Computed values

tetragonal HfMoC2 (#115) by PET-MAD-S 1.6 (machine-learned potential) => E_form -0.09 eV atom⁻¹
orthorhombic VTaN2 (#44) by PET-OMat-S (machine-learned potential) => bulk elastic modulus 335 GPa
B1 cadmium monoxide, -0.75% biaxial strain in the (111) plane by GGA-PBEsol => calculated band gap 0.00 eV [expt.: unstrained CdO (Fm-3m): optical gap 2.5 eV]
IrCuAl (P3m1) by GGA-PBEsol => elastic Debye temperature θ_D 374.4 K